| formula | system | theory | remark | initial-state O 1s core-level shift (CLS) from the mean O binding energy in the defect-free film [eV] | initial-state contribution to the O 1s binding energy shift, referenced to the same atom with no defect present [eV] |
|---|---|---|---|---|---|
| low-density a-InGaZnO4 model with ρ = 4.75 g·cm⁻³ | O atom (bonded to 2 In, 1 Ga and 1 Zn; 3.92 Å from the defect) at interstitial H (charge +1; as a hydroxyl; nearest metals Ga at 2.5 Å, Ga at 2.5 Å, Zn at 2.6 Å, In at 2.9 Å and In at 3.2 Å) | r²SCAN | not checked against measurements; a learned potential made the glass; the structure isn't a minimum in HSE06; without the cell's charged background, about 0.2 eV higher per unit of positive charge; with the core hole its sign may differ | 0.29 | 0.05 |